K2LiAlP2 (Ibam, #72), silicon substituting for aluminum (Si_Al), under the most favorable growth conditions for the defect | r²SCAN with HSE06 band edges | defect formation energy E^f for a mid-gap Fermi level: 0.33 eV
inverse trirutile Cr2TeO6, (100) surface, outermost layer 3 O, subsurface Cr2Te, from the bulk band edges | HSE06 hybrid DFT | electron affinity: 5.23 eV
Chevrel-phase AgMo6S8, (11-20) surface, outermost layer S, subsurface MoS | r2SCAN meta-GGA | direction-averaged surface stress (tensile positive): 0.3 N/m
3C-SiC, missing silicon atom adjacent to boron substituting for silicon (v_Si–B_Si) | r2SCAN meta-GGA (remark: B_Si–v_Si can rearrange into a lower defect) | trap level Et − Ev (2−/1−): 1.46 eV
zinc-blende AlAs (F-43m, #216), carbon substituting for arsenic (C_As) | HSE06 hybrid DFT (remark: shallow levels aren't counted) | lowest-energy charge state throughout the bandgap: -1 e
yavapaiite-type BaGe(PO4)2 (C2/m, #12), nitrogen substituting for oxygen (N_O), Wyckoff position 8j (0.02, 0.25, 0.32) | r²SCAN with HSE06 band edges (remark: further charges may be stable) | photoluminescence linewidth at 300 K for recombination of a conduction-band electron with the defect in charge state 0: 0.84 eV
Bi4Ti3O12 (Pc, #7), vanadium substituting for titanium, at (0.58, 0.25, 0.36), Wyckoff 2a | HSE06 hybrid DFT | trap level Et − Ev (0/1+): 1.76 eV | trap depth Ec − Et (0/1+): 2.07 eV | trap level Et − Ev (1−/0): 2.64 eV | trap depth Ec − Et (1−/0): 1.19 eV | trap level Et − Ev (2−/1−): 3.57 eV | trap depth Ec − Et (2−/1−): 0.26 eV
perovskite CaSnO3, fluorine substituting for oxygen (F_O), Wyckoff 4c, x = 0.46, y = 0.25, z = 0.6, in the chemical potential limit that most favors the defect | r²SCAN with HSE06 band edges | defect formation energy E^f for a mid-gap Fermi level: -0.31 eV